Calculated properties

According to r2SCAN, SrIr3Si2 (space group P6/mmm) has a dip position in the reflection spectrum of 580 nm and a reflectance at the dip minimum of 57 %.
At the r2SCAN level, Ta2Pd9Ag (space group P4/mmm) shows a dip position in the reflection spectrum of 420 nm and a reflectance at the dip minimum of 58 %.
At the r2SCAN level, BaMg₆Au₄ (space group P6̄m2) shows a dip position in the reflection spectrum of 650 nm and a reflectance at the dip minimum of 69 %.
At the r2SCAN level, MgIr₄Ge₆ (space group I4̄2m) shows a dip position in the reflection spectrum of 600 nm and a reflectance at the dip minimum of 39 %.